Computed values

PBEsol predicts that an Al2GaPAs2(1 0 0) slab (Immm, #71) (d_slab = 7.2 Å) has a density of states within about 0.2 eV of the Fermi energy of 0.349 states/eV per atom.
r²SCAN predicts that a Ni2PdFeMn2(1 1 0) slab (P4mm, #99) (d_slab = 5.8 Å) has a workfunction of 4.47 eV.